crystal; space group; method; remark; highest zone-center phonon [cm-1]
trigonal hafnium titanium tin carbide HfTiSn2C4; P3m1; r²SCAN; without LO-TO splitting; 736